Calculated properties

Q: What does DD-PBE0 give for interstitial H in amorphous In-Hf-Zn oxide (In:Hf:Zn = 3:1:2) (Fermi level at the conduction band minimum, against ½H2) (remark: a learned potential made the glass; the activation energy is too high, to judge by measurements on In-Ga-Zn oxides)?
A: The std. dev. over samples of the combined lowest formation energy and long-range migration barrier, charge +1 is 0.08 eV.